Calculated properties

| Compound | Case | Functional | Remark | Energy change on adsorption of the intact molecule (negative if bound) [eV] |
|---|---|---|---|---|
| bare TiN(100) | 2,2,6,6-tetramethyl-3,5-heptanedione (enol) adsorbed, 1.78 nm² cell | r²SCAN+rVV10 | not checked against measurements | -2.37 |
| clean molybdenum (110) surface | MoOCl4 adsorbed on a full inhibitor layer of butylphosphonic acid (bound by BuPO3H2 → PC4H10O3* + ½ H2; 5.9 per nm²), 1.54 nm² cell | rev-vdW-DF2//r²SCAN+rVV10 | not checked against measurements; the adsorbed precursor is ionized, so this holds only at about one per cell | -1.63 |
| bare W(110) | MoOCl4 adsorbed on a full inhibitor layer of aniline (bound by aniline → C6H6N* + ½ H2; 2.0 per nm²), 1.48 nm² cell | rev-vdW-DF2//r²SCAN+rVV10 | not checked against measurements | -5.05 |
| amorphous Al2O3 surface with an OH density of 7.2 nm⁻² | bis(ethylcyclopentadienyl)ruthenium adsorbed on a full inhibitor layer of acetylacetone (enol) (bound by Hacac + OH* → C5H7O2* + H2O; 3.6 per nm²), less one molecule per cell,, 1.11 nm² cell | HSE06-D3(BJ)//r²SCAN+rVV10 | not checked against measurements; one patch of a glass that a learned potential made; the slab has a lower form | -0.77 |
| amorphous SiO2 surface with an OH density of 4.1 nm⁻² | bis(cyclopentadienyl)ruthenium adsorbed on a full inhibitor layer of acetic acid (bound by AcOH + OH* → C2H3O2* + H2O; 3.4 per nm²), 1.45 nm² cell | rev-vdW-DF2//r²SCAN+rVV10 | not checked against measurements; one patch of a glass that a learned potential made; the slab has a lower form | -0.59 |
| clean ruthenium (0001) surface | MoO2Cl2 adsorbed on a full inhibitor layer of bis(dimethylamino)dimethylsilane (bound by SiMe2(NMe2)2 → SiC6H17N2* + ½ H2; 1.9 per nm²), 1.57 nm² cell | optB88-vdW//r²SCAN+rVV10 | not checked against measurements; it binds more strongly between the inhibitors; the adsorbed precursor is ionized, so this holds only at about one per cell | -1.05 |
| bare Cu(111) | RuO4 adsorbed on a full inhibitor layer of butanethiol (bound by BuSH → C4H9S* + ½ H2; 6.1 per nm²), less one molecule per cell,, 1.48 nm² cell | rev-vdW-DF2//r²SCAN+rVV10 | not checked against measurements; its electronic state is in doubt | -2.38 |
| non-crystalline HfO2 with an areal fluorine density of 6.7 atoms nm⁻² | aniline adsorbed, 1.19 nm² cell | r²SCAN+rVV10 | not checked against measurements; includes a rearrangement of the surface; one patch of a glass that a learned potential made; the slab has a lower form | -1.55 |
| a-Si3N4 with an areal density of 4.3 per nm² for NH2 and 4.3 per nm² for NH | RuO4 adsorbed on a full inhibitor layer of hexafluoroacetylacetone (enol) (bound by Hhfac + NH2* → C5HO2F6* + NH3; 1.7 per nm²), 1.16 nm² cell | rev-vdW-DF2//r²SCAN+rVV10 | not checked against measurements; one patch of a glass that a learned potential made; the slab has a lower form | -0.35 |